Compound; Symmetry; System; observed; Method; Remark; Result
NaAlSe2; I-42d; (110) surface, 4.7 Å film; -; rev-vdW-DF2; -; electron affinity χ 3.13 eV
Nb5TaAs3P3; Imm2; neutral tantalum monovacancy, 48-atom cell, from the pure elements; -; DFT-HSE06; doubtful: it includes the strain energy of another functional's geometry; defect formation enthalpy ΔHf 4.32 eV
ZnVO3; Pnma; (100) surface, 10.2 Å film; -; DFT-HSE06; -; ionisation energy 6.04 eV
PtNaCsAs2; Cmcm; (100) surface plane, 10.2 Å film; -; HISS; -; computed band gap 1.11 eV
ZrHf2S4Te2; C2/m; 2D sheet, 2 layers; -; HSE12s+SOC; -; ionisation energy 5.36 eV
MgCa2O3; Immm; (001) surface plane, 14.6 Å film; -; DFT-HSE06; -; electron affinity χ 0.99 eV
cadmoselite (CdSe); -; (10-10) surface plane, 14.9 Å film; bulk CdSe (hexagonal, P63mc): band gap 1.8 eV; HSE06@PBE; -; computed minimum vertical band gap 1.772 eV
NiMoSi; Pnma; (100) surface plane, 8.9 Å film; -; DFT-r2SCAN; -; work function φ 4.83 eV
Y4Al3Zn3; Amm2; -; -; PET-MAD-S 1.6 (machine-learned potential); -; "polycrystalline shear modulus in the Voigt-Reuss-Hill approximation 41.17 GPa; isotropic Young's modulus in the Voigt–Reuss–Hill (VRH) scheme 100.5 GPa; largest normal-mode wavenumber at the simulation cell's Brillouin-zone center 348.4 cm^-1; E_mix (ref. Y2Al3 and Y2Zn3, both Cmcm) -12.48 meV/atom; Poisson's ratio (Voigt–Reuss–Hill average) 0.220; speed of sound (longitudinal, polycrystalline) 4.892 km/s"
NiLiF3; R-3; -; -; DFT-r2SCAN; -; highest spin moment of any atom 1.737 Bohr magnetons
GaInBAs3; P1; neutral indium-on-gallium antisite defect (site 1 of 2), 24-atom cell; -; HISS; -; "computed width of the largest electronic gap close to EF 0.896 eV; computed HOMO-LUMO gap 0.896 eV"
TiZrSe2Te2; Pm; -; -; DFT-r2SCAN; -; DOS near EF (about ±0.4 eV) 0.334 states/eV per atom
La2Sb; P4/nmm; (001) surface plane, 9.0 Å film; bulk La2Sb (I4/mmm): band gap 0 eV (a metal, no gap); DFT-r2SCAN; -; computed band gap 0.00 eV
IrMgGe; P4/nmm; (100) surface plane, 10.2 Å film; -; BLYP; doubtful: it includes the strain energy of another functional's geometry; E_surf 0.80 J/m^2
InCu4Pd; F-43m; -; -; DFT-r2SCAN; -; DOS near EF (about ±0.4 eV) 0.343 states/eV per atom
D1a Cu4Ti; -; (100) surface plane, 8.7 Å film; -; DFT-HSE06; -; computed band gap 0.00 eV
MgKAsO4; C2; -; -; DFT-HSE06; -; computed band gap 5.82 eV
InS; Pnnm; -; band gap 1.9 eV (orthorhombic); DFT-HSE06; -; "computed width of the largest electronic gap close to EF 2.183 eV; computed HOMO-LUMO gap 2.183 eV"
Cu2MgGeO4; I-4; -; -; DFT (LDA); -; formation energy from the elements -1.60 eV per atom
coesite (SiO2); -; -; SiO2 (phase not stated): band gap 9.0 eV (300 K); DFT (LDA); -; "computed width of the largest electronic gap close to EF 5.714 eV; computed HOMO-LUMO gap 5.714 eV"
FeVTa2; Fm-3m; -; -; DFT-PBEsol; -; "c44 60.29 GPa; Poisson's ratio (Voigt–Reuss–Hill average) 0.345; speed of sound (longitudinal, polycrystalline) 4.976 km/s; isotropic aggregate VS 2.419 km/s; Debye temperature from elastic wave velocities 333.1 K"
Sc2CdSnO6; R3; Zr substituting for Sc (site 2 of 2), 1 in 8; -; DFT-r2SCAN; doubtful; energy of substitution 1.44 eV
Cr4VTe8; P-3m1; Ti substituting for Cr (8-fold site), 1 in 8; -; N12; -; "DOS near EF (about ±0.4 eV) 0.601 states/eV per atom; spin polarization near EF 42.57 %; net spin magnetisation per cell 22.31 Bohr magnetons; highest spin moment of any atom 2.769 Bohr magnetons"
PtZrSi2; Cmcm; (001) surface plane, 3.9 Å film; -; DFT-PBEsol; -; DOS near EF (about ±0.2 eV) 0.826 states/eV per atom
InCdBr3; Pnma; (001) surface, 15.1 Å film; -; N12; -; electron affinity χ 3.31 eV
ZnNiCoTi; F-43m; (110) surface plane, 4.1 Å film; -; DFT (LDA); -; DOS near EF (about ±0.2 eV) 0.700 states/eV per atom
Bi2ZnF8; C2/m; (010) surface plane, 3.7 Å film; -; r2SCAN+D3(BJ); -; computed minimum vertical band gap 4.461 eV
W2Si14GeC15; Cm; -; -; r2SCAN+SOC; -; DOS near EF (about ±0.4 eV) 0.151 states/eV per atom
Ir2HfSc; Immm; -; -; DFT-PBEsol; -; Debye temperature from elastic wave velocities 292.7 K
HfBeSi; P63/mmc; -; -; DFT-r2SCAN; -; formation energy from the elements -0.69 eV per atom
MgCN2; R-3m; (11-20) surface plane, 6.5 Å film; -; MGGAC; -; ionisation energy 6.01 eV
Pt3Mg5; I4/mcm; (101) surface plane, 9.4 Å film; -; N12; doubtful; DOS near EF (about ±0.2 eV) 0.428 states/eV per atom